- rhombohedral zinc indium gallium oxide (ZnInGaO4) [R3m], point defect P_O, ordered model, O site with 3 Ga and 1 Zn neighbors, q = -1, defect density 1e20 cm⁻³, without phonon-carrier scattering: PBEsol (partly with r2SCAN force constants) + T-matrix and Boltzmann transport (remark: the same calculation in r2SCAN missed its lab check on dopants that give free carriers; the defect's scattering is probably a little low; the real, disordered material conducts heat much less well) average inverse relaxation time for phonon-defect scattering at 0.5 THz 0.15 ns⁻¹, average inverse relaxation time for phonon-defect scattering at 1 THz 3.5 ns⁻¹
- zinc oxide (ZnO), point defect Fe_i, 1 × 10^20 defects per cm^3, each with charge +2 and 4 unpaired electrons, no phonon scattering by free carriers: HSE06 (partly with r2SCAN force constants) + T-matrix and Boltzmann transport (remark: the same calculation in r2SCAN missed its lab check on dopants that give free carriers; the defect's scattering is probably a little low; leaves out scattering by the defect's spin or reorientation; the longest shear waves are probably too slow) average inverse relaxation time for phonon-defect scattering at 0.5 THz 0.075 ns⁻¹, average inverse relaxation time for phonon-defect scattering at 1 THz 1.9 ns⁻¹
- zinc telluride (ZnTe), point defect Si_Zn, uncharged, Si shifted off its lattice site, akin to an interstitial next to a vacancy, 1E20 defects per cm³: r2SCAN + T-matrix and Boltzmann transport (remark: this method missed its lab check) average inverse relaxation time for phonon-defect scattering at 0.5 THz 0.20 ns⁻¹, average inverse relaxation time for phonon-defect scattering at 1 THz 6.7 ns⁻¹, average inverse relaxation time for phonon-defect scattering at 1.5 THz 54 ns⁻¹, average inverse relaxation time for phonon-defect scattering at 2 THz 60 ns⁻¹
- rutile GeO2 [P42/mnm], point defect Mg_i, charge state +2, free-carrier scattering neglected, defect concentration 1 × 10²⁰ cm⁻³: r2SCAN + T-matrix and Boltzmann transport (remark: this method missed its lab check on dopants that give free carriers; the defect's scattering is probably a little low) average inverse relaxation time for phonon-defect scattering at 1.5 THz 3.5 ns⁻¹, average inverse relaxation time for phonon-defect scattering at 2 THz 12 ns⁻¹, average inverse relaxation time for phonon-defect scattering at 3 THz 84 ns⁻¹, average inverse relaxation time for phonon-defect scattering at 4 THz 240 ns⁻¹, average inverse relaxation time for phonon-defect scattering at 6 THz 150 ns⁻¹, average inverse relaxation time for phonon-defect scattering at 8 THz 130 ns⁻¹